Compound & Case & Functional & Shortest nonbonded Cl···Se distance between adsorbate Cl and surface Se [Å] \\
\hline
SiMe3Cl adsorbed on a free monolayer of MoSe2 & coverage 0.66 per nm², intact & r2SCAN+rVV10 & 3.74 \\